We ran r2SCAN on HfCu4Zn [F-43m] (-0.5% uniaxial strain along [110]) and found that its electronic DOS in a window of about ±0.2 eV centered on the Fermi energy is 0.170 states/eV per atom, its ΔE vs. the undeformed cell is 0.223 meV per atom and its uniaxial stress (+ tensile, − compressive) is -0.975 GPa.
When Ag6Au [R-3m, rhombohedral] (7.5 GPa) is calculated with r2SCAN, the electronic DOS in a window of about ±0.2 eV centered on the Fermi energy is 0.259 states/eV per atom.